{"compound": "a-SiO₂ slab with 4.1 surface OH per nm²", "system": "reaction O-H* + RuO4 → O-RuO3(OH)* at a full inhibitor layer of butylphosphonic acid (bound by BuPO3H2 + OH* → PC4H10O3* + H2O; 3.4 per nm²), less one molecule per cell,, supercell area of 1.45 nm²", "method": "r²SCAN+rVV10", "remark": "an unconfirmed saddle; one patch of a glass that a learned potential made; the slab has a lower form", "Bader partial charge on the reacting H atom in the transition-state structure [e]": 0.64, "Bader partial charge on the reacting Ru atom in the transition-state structure [e]": 2.44}